First-principles data

* orthorhombic C$_{2}$Sn$_{5}$Pb [Pmm2]: DFT-PBEsol (remark: doubtful: the cell and its end members may not have kept one structure) CPb$_{3}$–CSn$_{3}$ mixing energy (Pmmn endmembers as reference) 28.84 meV per atom
* CSnPb2 [Pmn21]: rev-vdW-DF2 (remark: doubtful: it includes the strain energy of another functional's geometry) CPb$_{3}$–CSn$_{3}$ mixing energy (Pmmn endmembers as reference) 30.24 meV per atom